Calculated properties

According to r2SCAN+SOC, a zinc-on-lithium substitution in lithium gold phosphide (Li$_2$AuP) (space group P6$_3$/mmc) (1 out of 16) (remark: doubtful: it includes the strain energy of another functional's geometry) has a substitutional energy of 2.08 eV.
At the GGA-PBEsol level, a (010)-oriented surface of ordered Cd$_{0.75}$Zn$_{0.25}$S$_{0.25}$Se$_{0.75}$ (space group Cm) (film thickness 8.3 Å) shows a specific surface energy of 0.28 J m⁻².
According to GGA-PBEsol, the (010) surface of NaLiSb2Se4 (space group Cm) (14.3 Å film) has an ionization potential (IP) of 4.84 eV.
At the GGA-PBEsol level, a neutral aluminum antisite on the titanium site in Ti-Cu-Al compound TiCu$_6$Al (space group Pmm2) (32-site supercell) shows a mean outward displacement of first-shell atoms from the defect site of -0.023 angstrom and a greatest distance moved by any host atom of 0.049 angstrom.
According to MACE-MPA-0 (machine-learned potential), a niobium-on-vanadium substitution in hafnium vanadium sulfide (HfVS$_4$) (space group P-3m1) (1 out of 4) (remark: doubtful: it includes the strain energy of another functional's geometry) has a substitutional energy of -0.73 eV.
According to GGA-PBE, a (110)-oriented surface of zircon gadolinium vanadate (film thickness 10.3 Å) has an average nearest-neighbour interatomic distance of 1.823 angstrom, an extent of the slab's atomic coordinates along the surface normal of 9.673 angstrom and a shortest interatomic distance of 1.707 angstrom.
According to r²SCAN, the (001) surface of MoTe2 (space group Pa-3) (13.5 Å film) (remark: doubtful: the cells may differ in a second way, such as a distortion that only some of them made, so their differences needn't come from the stated change) has a D(E) averaged from about 0.2 eV below to about 0.2 eV above E$_F$ of 0.588 states/eV per atom.
At the GGA-PBEsol level, a freestanding sheet of molybdenum trioxide-II (thickness of 2 layers) shows an electron affinity of 6.83 eV. Experimentally, MoO3 (Pnma) has an electron affinity of 6.4 eV.
According to GGA-PBEsol, SiC$_7$ (space group P-43m) has an atomic volume of 6.8 Å3/atom.
At the HSE level, ordered Si$_{0.75}$Ge$_{0.25}$ (space group P3m1) (remark: doubtful: it includes the strain energy of another functional's geometry) shows a mixing energy relative to Si and Ge in the P63/mmc structure of 12.57 meV atom⁻¹.
According to DFT-LDA, a (11-20)-oriented surface of niobium vanadium carbide (NbVC) (space group P3m1) (film thickness 6.1 Å) has a D(E) averaged from about 0.2 eV below to about 0.2 eV above E$_F$ of 0.972 states/eV per atom.
According to r²SCAN, a (010)-oriented surface of barium tin sulfide (BaSnS$_2$) (space group P2$_1$/c) (film thickness 6.2 Å) has a theoretical minimum direct energy gap of 2.513 eV. In the lab, bulk BaSnS2 (monoclinic, P21/c) shows a band gap of 2.4 eV.